Computed values

- Rb2Se2 [P-62m, hexagonal], Br substitutional on Se, site 4h at 1/3 2/3 0.2, in the growth that favours it most: r2SCAN+rVV10 with HSE06 band edges (remark: further charges may be stable) formation energy for EF in the middle of the band gap 0.51 eV
- Na3NdSc2Te6 [C2/m, monoclinic], Te-site vacancy, site 8j at 0.25 0.18 0.27, in the growth that favours it most: r2SCAN+rVV10 with HSE06 band edges (remark: further charges may be stable) formation energy for EF in the middle of the band gap 0.59 eV
- BaLaAgSe2S [Cmcm, orthorhombic], Sr substitutional on Ag, in the growth that favours it most: r2SCAN+rVV10 with HSE06 band edges formation energy for EF in the middle of the band gap 2.71 eV
- DyPS4 [I41/acd, tetragonal], Er substitutional on Dy, site 8b at 0 0.25 0.12, in the growth that favours it most: r2SCAN with HSE06 band edges (remark: further charges may be stable) formation energy for EF in the middle of the band gap 0.08 eV